DFT (r2SCAN) run on SrCuUS4 in P21/m finished: largest spin moment within a sphere = 1.93 μB
DFT (r2SCAN) run on Pd8Cu2Au3 in P2/m finished: interband ε2 (3 eV) = 11, interband ε2 (5 eV) = 5.2
DFT (r2SCAN) run on SrYAg2 in Amm2 finished: interband ε2 (3 eV) = 5.1, interband ε2 (5 eV) = 3.8
r2SCAN+rVV10 run on CaMgBi3 in Pbcm finished: nearest neighbours (Mg–Bi) = 2.98 Å, nearest neighbours (Bi–Bi) = 3.14 Å, nearest neighbours (Ca–Bi) = 3.24 Å
DFT (r2SCAN) run on Ca2Pt2InGe3 in Cm finished: permittivity at 633 nm (ε1) = 1.7, permittivity at 633 nm (ε2) = 14
DFT (r2SCAN) run on BaYNi10 in Pmmm finished: mean Bader basin volume (Ba) = 21.3 Å³, mean Bader basin volume (Y) = 14.1 Å³, mean Bader basin volume (Ni) = 13.3 Å³
r2SCAN+U run on Sr4FeIrO8 in Cmmm finished: nearest neighbours (Ir–O) = 1.94 Å, nearest neighbours (Fe–O) = 1.99 Å, nearest neighbours (Sr–O) = 2.43 Å
DFT (r2SCAN) run on PaPSe in I4/mmm finished: states at the Fermi level = 0.69 per eV per atom